{"formula": "Al(iPr-amd) adsorbed on Al-terminated θ-CuAl2(001)", "case": "iPr-amd: N,N'-diisopropylacetamidinate", "xc": "rev-vdW-DF2", "r_max(C–N), adsorbate-internal bonds [Å]": 1.53}
{"formula": "Co(CH3CH(CH3)NCHCNCH(CH3)CH3)(iPr-dad) adsorbed on Co/Si-terminated CoSi(100)", "case": "iPr-dad: 1,4-diisopropyl-1,4-diazabutadiene", "xc": "rev-vdW-DF2", "r_max(C–N), adsorbate-internal bonds [Å]": 1.51, "r_max(Co–C), adsorbate-internal bonds [Å]": 2.02, "intra-adsorbate Co–N bond length [Å]": 2.04}
{"formula": "Ta(N(CH3)2)4(NH3) adsorbed on N-terminated ε-TaN(10-11)", "xc": "rev-vdW-DF2", "remark": "some starts fell apart, so it may be short-lived", "r_max(C–N), adsorbate-internal bonds [Å]": 1.49, "intra-adsorbate C–H bond length [Å]": 1.16}
{"formula": "Al(Me-amd)Cl₂ on the Al/Ir-terminated IrAl(110) surface", "case": "Me-amd: N,N'-dimethylacetamidinate", "xc": "rev-vdW-DF2", "r_max(C–N), adsorbate-internal bonds [Å]": 1.49, "intramolecular C–C bond length of the adsorbed species [Å]": 1.51, "r_max(Al–Cl), adsorbate-internal bonds [Å]": 2.25}
{"formula": "Co(iPr-amd) adsorbed on Al/Co-terminated CoAl(110)", "case": "iPr-amd: N,N'-diisopropylacetamidinate", "xc": "rev-vdW-DF2", "remark": "the program warned about an electronic state", "r_max(C–N), adsorbate-internal bonds [Å]": 1.51, "intra-adsorbate Co–N bond length [Å]": 1.97}
{"formula": "Hf(CH3NCH2)(N(CH3)2)3 adsorbed on Hf/N-terminated HfN(100)", "xc": "rev-vdW-DF2", "remark": "the program warned about an electronic state", "r_max(C–N), adsorbate-internal bonds [Å]": 1.48}
{"formula": "Zr(CH3NCH2)(N(CH3)2)2Cp adsorbed on Si-terminated ZrSi2(021) (axes c < a < b)", "xc": "rev-vdW-DF2", "r_max(C–N), adsorbate-internal bonds [Å]": 1.48, "r_max(Zr–C), adsorbate-internal bonds [Å]": 2.84, "longest C–C bond in the adsorbed species [Å]": 1.42}
{"formula": "Sc(CH3NCH2)(N(CH3)2) adsorbed on Al/Sc-terminated Al3Sc(111)", "xc": "rev-vdW-DF2", "r_max(C–N), adsorbate-internal bonds [Å]": 1.47, "r_max(Sc–C), adsorbate-internal bonds [Å]": 2.74, "intra-adsorbate C–H bond length [Å]": 1.15}
{"formula": "Mo(CH3C(CH2)(CH3)N)((CH3)3CN)(N(CH3)2)2 adsorbed on Mo(111)", "xc": "rev-vdW-DF2", "r_max(C–N), adsorbate-internal bonds [Å]": 1.52}
{"formula": "AlH(dmap) adsorbed on Cu(111)", "case": "dmap: 1-dimethylamino-2-propoxide", "xc": "rev-vdW-DF2", "r_max(C–N), adsorbate-internal bonds [Å]": 1.49, "intra-adsorbate Al–H bond length [Å]": 1.80}